1. hydroxylated α-cristobalite SiO$_2$(101) with 4.9 single silanols per nm², reaction O-Si(OEt)3* + O3 → O-Si(OEt)2(OCHMe-OOOH)* (oxidant's insertion; following O-H* + Si(OEt)4 → O-Si(OEt)3* + EtOH; the grafted Si is bonded to one O of the surface), in-plane supercell area 1.63 nm²: r2SCAN+rVV10 length of the new C-O bond in the product 1.41 Å, length of the new H-O bond in the product 0.98 Å